DFT results

compound, case, functional, remark, result
gas-phase dissociative ionization e⁻ + triaz → (CH3)2CHNNNC(CH3)2⁺ + H + 2 e⁻, "parent molecule: the neutral radical of the 1,3-diisopropyltriazenido ligand", B2GP-PLYP-D3(BJ)//ωB97X-D3(BJ), not checked against measurements, thermodynamic threshold (T = 0 K) 9.03 eV
a free-standing (-111) film of 6 cation layers cut from monoclinic (P21/c) HfO2, "bare, doped with 2 N for O and 1 O vacancy per 44 Å² cell, dopants in the outermost cation layer", PBEsol on r2SCAN+rVV10 geometries, not checked against measurements, solution energy with NH3 consumed and H2O released 2.521 eV per N; ΔE_vac(doped) − ΔE_vac(undoped) with ΔE_vac taken as dopant-side face minus far face -0.35 eV
the reaction CHOH* → CH* + OH* on N/Ti-terminated TiN(100), -, rev-vdW-DF2, this method missed its lab check, transition-state energy relative to the adsorbed reactant 0.32 eV
neutral Zr atom interacting with a neutral I atom in vacuum, "energies in the center-of-mass system, collision at zero impact parameter, lowest state found", scalar-relativistic PBE0, not checked against measurements, closest-approach distance at 1 eV 2.052 angstrom; closest-approach distance at 3 eV 1.972 angstrom; closest-approach distance at 10 eV 1.801 angstrom; closest-approach distance at 30 eV 1.568 angstrom; closest-approach distance at 100 eV 1.254 angstrom; closest-approach distance at 300 eV 0.966 angstrom